Computed values

Iron diffusion via vacancies in trimolybdenum silicide in Pm-3n, cubic (on the Mo sublattice, in a pair with one Mo vacancy) was studied in DFT (r2SCAN), where its Bader charge of Fe (at the transition state) equals -0.06 e, its magnetic moment of Fe (at the transition state) equals 2.24 μB, its relaxation volume (at the transition state) equals -6.5 Å³, its shortest Fe-Mo distance (at the transition state) equals 2.42 Å and its shortest Fe-Si distance (at the transition state) equals 2.49 Å.
Fe migration by the interstitial mechanism in Ti3SiC2 in P63/mmc was studied in DFT (r2SCAN), where its Bader charge of Fe (at the transition state) equals -0.85 e, its magnetic moment of Fe (at the transition state) equals 1.88 μB, its relaxation volume (at the transition state) equals 10.2 Å³, its shortest Fe-Si distance (at the transition state) equals 2.18 Å and its shortest Fe-Ti distance (at the transition state) equals 2.51 Å.
Iron diffusion via vacancies in molybdenum mononitride in Pnma, orthorhombic (on the Mo site, paired with a V_Mo, axes b < c < a) was studied in DFT (r2SCAN), where its Bader charge of Fe (at the transition state) equals 1.03 e, its magnetic moment of Fe (at the transition state) equals 2.79 μB, its relaxation volume (at the transition state) equals -3.4 Å³, its shortest Fe-N distance (at the transition state) equals 2.03 Å and its shortest Fe-Mo distance (at the transition state) equals 2.46 Å.
Iron diffusion via vacancies in RuTi in Pm-3m, cubic (on the Ru sublattice, in a pair with one Ru vacancy) was studied in DFT (r2SCAN), where its Bader charge of Fe (at the transition state) equals -1.01 e, its magnetic moment of Fe (at the transition state) equals 1.34 μB, its relaxation volume (at the transition state) equals -0.8 Å³, its shortest Fe-Ti distance (at the transition state) equals 2.60 Å and its shortest Fe-Ru distance (at the transition state) equals 3.02 Å.
Fe_{Ti} in Ti2AlC in P6_3/mmc, hexagonal was studied in DFT (r2SCAN), where its Bader charge of Fe equals 0.40 e, its magnetic moment of Fe equals 2.57 μB, its relaxation volume equals -5.6 Å³ and its shortest Fe-C distance equals 2.06 Å.